Calculated properties

Task: estimate the vdW-DF3-opt2 result for a freestanding sheet of Hf2 Se2 Te4 Ti1 (C2/m) (1L nanosheet).
Answer: cleavage energy E$_{cl}$ 0.34 J/m²

Task: estimate the HISS result for Sb substituting for In in CuInTe2 (I-42d) (1 in 8).
Answer: computed maximum gap around the Fermi energy 0.689 eV and computed ε(lowest unoccupied) − ε(highest occupied) 0.689 eV
In experiments on undoped CuInTe2 (chalcopyrite, I-42d), the band gap is 0.95 eV (298 K).

Q: What does DFT-LDA give for Ag4 Ge2 S4 Se1 Te1 (Cm) (remark: doubtful: it includes the strain energy of another functional's geometry)?
A: The ΔH$_f$ is -0.17 eV per atom.

Task: estimate the DFT-LDA result for Br substituting for Te in Zr6RuTe2 (P31m) (1 in 6) (remark: doubtful: it includes the strain energy of another functional's geometry).
Answer: substitutional energy 0.96 eV

Q: What does DFT (PBEsol) give for a (1 0 0) slab of H1 K1 S1 (Cmcm) (t$_{film}$ = 7.0 Å)?
A: The computed band-gap energy is 3.07 eV.

Task: estimate the r2SCAN meta-GGA result for a neutral N vacancy (site 1 of 2) in YSc2Ga3N6 (C2/m) (36-atom cell).
Answer: average outward relaxation of the first-neighbor shell around the defect 0.049 Å and largest displacement magnitude among host-lattice atoms 0.154 Å

Task: estimate the DFT-LDA result for Sc2BiTe (R-3m).
Answer: cell volume per atom 24.6 Å3/atom

Task: estimate the DFT (PBEsol) result for a neutral missing tellurium atom ($\mathrm{Va_{Te}}$) (next to 1 V and 2 Zr) in a sheet of Te4 V1 Zr1 (36-site supercell).
Answer: D(E) averaged from about 0.4 eV below to about 0.4 eV above E$_F$ 0.595 states/eV per atom, spin polarisation in the vicinity of the Fermi level 33.13 % and largest local spin magnetic moment μ$_{spin}$ 1.595 μB

Q: What does r2SCAN meta-GGA give for Se substituting for O in La2BiO2 (I4/mmm) (1 in 10)?
A: The lattice parameter a is 4.158 Å, the length of lattice vector c is 14.37 Å, the average nearest-neighbor distance at the 4-coordinate dopant site is 2.728 Å and the per-atom volume change ΔV/V$_0$ is 4.963 %.

Task: estimate the DFT-LDA result for As1 Mg1 Ni6 P3 (Amm2) (remark: doubtful: it includes the strain energy of another functional's geometry).
Answer: ΔH$_f$ -0.54 eV per atom

Task: estimate the SCAN+rVV10 result for a (0 0 1) slab of Mo1 O6 Sc2 (P4$_2$/mnm) (t$_{film}$ = 4.6 Å) (remark: doubtful: it includes the strain energy of another functional's geometry).
Answer: surface energy per unit area 1.86 J/m²

Task: estimate the r2SCAN meta-GGA result for Rh2PdCu9 (P4/mmm).
Answer: lattice parameter a 3.652 Å and length of lattice vector c 10.99 Å

Task: estimate the DFT (PBEsol) result for ε-TaN (P$\bar{6}$2m).
Answer: D(E) averaged from about 0.2 eV below to about 0.2 eV above E$_F$ 0.098 states/eV per atom

Q: What does r2SCAN meta-GGA give for a neutral lithium interstitial ($\mathrm{Li_{i}}$) in B2 Ca1 Nb1 O6 (R$\bar{3}$) (40-atom supercell, referenced to the pure elements)?
A: The E$_f$ is 0.76 eV.

Q: What does PET-MAD-S 1.6+D3(BJ) (machine-learned potential) give for a sulfur dopant on a phosphorus site ($\mathrm{S_{P}}$) in Ga1 In1 P1 Sb1 (P3m1) (substitution level 1/9)?
A: The substitutional energy is -0.36 eV.

Task: estimate the DFT (PBEsol) result for Cu1 La6 Se5 (C2/m).
Answer: lowest zone-centre optic mode frequency (negative when imaginary) 73.06 cm^-1

Q: What does r2SCAN meta-GGA give for Al9 Ca1 Y2 (R$\bar{3}$m)?
A: The D(E) averaged from about 0.4 eV below to about 0.4 eV above E$_F$ is 0.426 states/eV per atom.

Task: estimate the HSE06 hybrid DFT result for a neutral missing tungsten atom ($\mathrm{v_{W}}$) (site 1 of 4) in Mo1 N6 Ta1 W4 (P3m1) (48-site supercell).
Answer: D(E) averaged from about 0.4 eV below to about 0.4 eV above E$_F$ 0.421 states/eV per atom

Q: What does BEEF-vdW give for a (1 1 0) slab of Fe2 Mn1 Ni2 Pd1 (P4/mmm) (t$_{film}$ = 7.4 Å)?
A: The magnetic moment per atom is 1.87 Bohr magnetons per atom.

Task: estimate the r2SCAN meta-GGA result for a neutral hydrogen interstitial ($\mathrm{H_{i}}$) in Au11 Pt1 Sr1 (P$\bar{1}$) (26-atom supercell, referenced to the pure elements).
Answer: E$_f$ 0.43 eV

Q: What does DFT (PBEsol) give for a neutral C vacancy (site 2 of 5) in NbW3MoC5 (P3m1) (40-atom cell, from the pure elements)?
A: The E$_f$ is 2.50 eV.

Task: estimate the BEEF-vdW result for a silicon dopant on a boron site ($\mathrm{Si_{B}}$) in Ag1 B1 O2 (C2/m) (substitution level 1/8).
Answer: substitutional energy 0.77 eV

Task: estimate the DFT (PBEsol) result for a selenium dopant on an antimony site ($\mathrm{Se_{Sb}}$) (site 4 of 4) in Ga5 In1 Sb6 (R3) (substitution level 1/24) (remark: doubtful).
Answer: substitutional energy -0.02 eV

Q: What does r2SCAN meta-GGA give for a hydrogen dopant on an oxygen site ($\mathrm{H_{O}}$) (next to 1 In and 2 Ta) in wolframite InTaO$_4$ (3.12% H substitution)?
A: The net magnetic moment of the simulation cell (spin only) is 1 μB and the largest local spin magnetic moment μ$_{spin}$ is 0.136 μB.